Calculations on Ti4VCN4 [Immm] with DFT-PBEsol yield a N(E) within ~0.2 eV of EF of 0.451 states/eV per atom.
Calculations on the neutral C vacancy (V_C) in Si7C [P-43m] (periodic cell with 32 atoms) with revTPSS yield a N(E) within ~0.4 eV of EF of 0.252 states/eV per atom.
With DFT-PBEsol, we obtain for the (10-10) surface of wurtzite BeO [P6_3mc] (t_film = 4.7 Å) an average nearest-neighbor distance ⟨dNN⟩ of 1.515 Å, a slab thickness between the outermost nuclei of 3.420 Å and a smallest interatomic separation of 1.511 Å.
With DFT-r2SCAN, we obtain for LaLuO3 [P3m1] a calculated band gap of 4.52 eV. When LaLuO3 (perovskite, Pnma) is measured, the optical gap is 5.6 eV.
With DFT-PBE, we obtain for the (010) surface of TaNbO5 [Cm] (t_film = 5.8 Å) an E_vac − E_VBM of 6.15 eV.
With DFT-PBE, we obtain for the neutral Co vacancy (V_Co) in Fe2CoAl [P4/mmm] (periodic cell with 32 atoms) a N(E) within ~0.4 eV of EF of 0.853 states/eV per atom, a degree of spin polarisation around EF of -52.95 %, a cell spin magnetic moment of 46.19 μB and a maximum atom-resolved spin moment of 2.441 μB.
With WC, we obtain for the (010) surface of GeSiN2O [Cm] (t_film = 8.9 Å) an electron affinity (EA) of 4.61 eV.
With DFT-r2SCAN, we obtain for HfTh3Pd12 [P-3m1] an atomic volume of 17.8 A^3/atom.
With DFT (LDA), we obtain for the (100) surface of TiSiGe [C2/m] (t_film = 6.9 Å) (remark: doubtful: it includes the strain energy of another functional's geometry) a surface energy per unit area of 1.71 J m⁻².
Calculations on the neutral Cd vacancy (V_Cd) in CdZnGe2O6 [R3] (40-atom simulation cell, with respect to the elemental phases) with DFT (LDA) (remark: doubtful: it includes the strain energy of another functional's geometry) yield an E_f of 5.88 eV.
Calculations on B-type Sc2O3 with DFT-PBEsol yield a smallest interatomic separation of 2.027 Å.
With PET-MAD-S 1.6 (machine-learned potential), we obtain for the neutral Sb vacancy (V_Sb) (site 1 of 2) in GeSb2Se4 [R3m] (28-atom simulation cell, with respect to the elemental phases) (remark: doubtful: it includes the strain energy of another functional's geometry) an E_f of 0.48 eV.
Calculations on the (100) surface of In3AsSb2 [I-4m2] (t_film = 6.8 Å) with DFT-HSE06 yield an E_vac − E_VBM of 4.97 eV.
With PET-OMat-S (machine-learned potential), we obtain for the (100) surface of Ga2BAs3 [Imm2] (t_film = 3.8 Å) a surface energy per unit area of 0.45 J m⁻².
With TPSS, we obtain for Sc9B3In2Sn [P-3m1] (remark: doubtful: it includes the strain energy of another functional's geometry) a mixing energy relative to Sc3BIn and Sc3BSn in the Pm-3m structure of -3.512 meV per atom.
Calculations on the neutral Ti vacancy (V_Ti) in macedonite (PbTiO3) (30-atom simulation cell, with respect to the elemental phases) with DFT-PBEsol yield an E_f of 13.28 eV.
Calculations on CaFe2PAs [I4mm] with MACE-MPA-0 (machine-learned potential) yield a lowest optical phonon frequency at Γ (imaginary shown as negative) of 151.0 1/cm.
Calculations on the (001) surface of ScAlO3 perovskite [Pnma] (5.0 Å film) with DFT-PBE yield an E_vac − E_VBM of 5.98 eV.
With CHGNet 0.3.0 (machine-learned potential), we obtain for NiCuO4 [Imma] a lowest optical phonon frequency at Γ (imaginary shown as negative) of 97.75 1/cm.
Calculations on ferroelectric LiNbO3 [R3c] with WC (remark: doubtful: it includes the strain energy of another functional's geometry) yield an E_form of -2.70 eV atom⁻¹. Experimentally, it has a formation enthalpy of -1338 kJ/mol, or -2.774 eV/atom.
Calculations on the (110) surface of RuNiAl3 [I4mm] (t_film = 4.4 Å) with DFT-PBE yield a work function Φ of 4.59 eV.
With optB88-vdW, we obtain for the (010) surface of ZrTiSi4 [P2_1/m] (t_film = 5.4 Å) a N(E) within ~0.2 eV of EF of 0.538 states/eV per atom.
Calculations on a neutral S vacancy in Zn3SSe2 [P3m1] (24-atom cell, from the pure elements) with PET-OMat-S+D3(BJ) (machine-learned potential) yield an E_f of 3.84 eV.
With PBE+D3(BJ), we obtain for neutral H at an interstitial site (H_i) in WVS4 [P-6m2] (periodic cell with 24 atoms) a greatest distance moved by any host atom of 0.049 Å.
With DFT-PBE, we obtain for a neutral N self-interstitial (N_i) in Hf3Zr2N5 [C2/m] (periodic cell with 30 atoms) a N(E) within ~0.4 eV of EF of 0.256 states/eV per atom.
Calculations on FePdNi [Imm2] with DFT-PBEsol yield an atomic volume of 12.2 A^3/atom.
Calculations on a nanosheet of rhombohedral CrBr3 (2L) with SCAN yield an E_vac − E_VBM of 7.05 eV.
With DFT (LDA), we obtain for the (100) surface of Co2NiSi6 [Immm] (t_film = 5.6 Å) a N(E) within ~0.2 eV of EF of 0.503 states/eV per atom.
With DFT-r2SCAN, we obtain for the (11-20) surface of NbZrN2 [P-6m2] (t_film = 7.6 Å) a N(E) within ~0.2 eV of EF of 0.560 states/eV per atom.
Calculations on the neutral As vacancy (V_As) (site 3 of 3) in In6PAs5 [C222] (periodic cell with 24 atoms) with PBE+D3 yield a calculated electronic gap between occupied and empty levels of 0.000 eV.
Calculations on Hf2Ni2Al [P4/mbm] with MACE-MPA-0 (machine-learned potential) yield a compression modulus of 139 GPa.
With HSE06@PBE, we obtain for the (001) surface of Mg2ZnO3 [Immm] (t_film = 13.6 Å) a calculated band gap of 3.07 eV.